[PBEsol ΔSCF on r2SCAN+rVV10 geometries] bare, unpassivated (101) surface of the anatase polymorph of TiO2, surface Ti atom (bonded to 5 O, and to S of the adsorbate; 0.7 Å below the adsorbate-free surface's top heavy atom) beside intact adsorbed H2S, adsorbed at a surface density of 0.86 × 10¹⁴ per cm² (remark: its lab check passed, but had no case like this; less sure for a transition metal in a compound): Ti 2p3/2 relative binding energy (substrate line set to zero) = -0.06 eV